{"compound": "lutetium trifluoride", "space_group": "Pm3̄m, no. 221", "system": "V(Lu)[0], 32-atom cell", "method": "DFT-HSE06", "remark": "doubtful: two programs disagree under PBEsol", "calculated largest eigenvalue gap in the neighborhood of the Fermi level [eV]": 4.546}
{"compound": "Ni5Ga4Al", "space_group": "P4/mmm", "system": "(101) surface, 8.5 Å film", "method": "DFT (LDA)", "electron work function [eV]": 4.57}
{"compound": "ZnPt₂RhO₆", "space_group": "Cmmm, no. 65", "system": "Cu(Pt), 1 in 6", "method": "DFT-r2SCAN", "lattice parameter a [Å]": 7.102, "b [Å]": 10.01, "c lattice constant [Å]": 3.103, "average bond length at the dopant site (6 nearest neighbors) [Å]": 2.007, "volume change per atom [%]": -0.674}
{"compound": "ZnCdMg₄Se₆", "space_group": "P2/m, no. 10", "system": "V(Se)[0] (site 4 of 4), 24-atom cell, from the pure elements", "method": "optB86b-vdW", "remark": "doubtful: it includes the strain energy of another functional's geometry", "formation enthalpy [eV]": 3.69}
{"compound": "Zr₅Mg₄", "space_group": "I4/mmm, no. 139", "system": "(100) surface plane, 9.4 Å film", "method": "DFT-PBEsol", "calculated band gap Eg [eV]": 0.00}
{"compound": "AlNiPtMg", "space_group": "F4̄3m, no. 216", "system": "(110) surface plane, 4.3 Å film", "method": "r²SCAN+rVV10", "surface formation energy [J/m^2]": 1.51}
{"compound": "Pd₃Ti₂", "space_group": "Cmcm, no. 63", "system": "(110) surface plane, 13.3 Å film", "method": "DFT-r2SCAN", "average distance from each atom to its closest neighbor [Å]": 2.570, "height difference between the highest and lowest nuclei in the film [Å]": 12.39, "shortest nearest-neighbor distance [Å]": 2.486}
{"compound": "tellurium(VI) oxide", "system": "N(O) in a sheet, 1 in 24", "method": "DFT-PBEsol", "IP [eV]": 8.65}
{"compound": "Pd₃VHfTe₁₀", "space_group": "P1, no. 1", "system": "v(Te)[0] (site 9 of 10), 30-atom cell, from the pure elements", "method": "DFT-r2SCAN", "remark": "doubtful: it includes the strain energy of another functional's geometry", "formation enthalpy [eV]": 1.23}
{"compound": "Al₆RhCo₂Ru₃", "space_group": "Cmmm, no. 65", "method": "SG4", "calculated band gap Eg [eV]": 0.00}
{"compound": "ZnKRbGe", "space_group": "Amm2, no. 38", "system": "V(Zn)[0], 32-atom cell", "method": "DFT-PBEsol", "remark": "doubtful", "total spin moment per cell [μB]": 0.246, "maximum atom-resolved spin moment [μB]": 0.025}
{"compound": "TlPdGd", "space_group": "P6̄2m, no. 189", "system": "(101̄0) surface plane, 6.7 Å film", "method": "HISS", "remark": "doubtful: it includes the strain energy of another functional's geometry", "surface formation energy [J/m^2]": 1.26}
{"compound": "Cu₆Pd₂Au₃Pt", "space_group": "I4mm, no. 107", "method": "PET-OMat-S (machine-learned potential)", "G_VRH [GPa]": 42.71, "Young's modulus (Voigt–Reuss–Hill average) [GPa]": 117.2, "max. Γ phonon freq. (computed cell) [cm^-1]": 216.0, "formation energy referenced to the P4/mmm phases of Pt₂PdCu₃ and Au₂PdCu₃ [meV per atom]": -7.904, "νH": 0.372, "isotropic aggregate VP [km s⁻¹]": 3.955}
{"compound": "AuLa₂Sb₄", "space_group": "P4̄m2, no. 115", "system": "Sn(Sb) (site 2 of 3), 12.5% Sn", "method": "DFT-PBEsol", "remark": "doubtful", "density of states N(E) averaged over approximately EF ± 0.4 eV [states/eV per atom]": 0.454}
{"compound": "Sn₂CoCe₆", "space_group": "P6̄2m, no. 189", "method": "mBEEF", "remark": "doubtful", "maximum atom-resolved spin moment [μB]": 0.998}
{"compound": "InPd₂Th₂", "space_group": "P4/mbm, no. 127", "system": "Th(Pd)[0], 30-atom cell", "method": "DFT-r2SCAN", "density of states N(E) averaged over approximately EF ± 0.4 eV [states/eV per atom]": 0.696}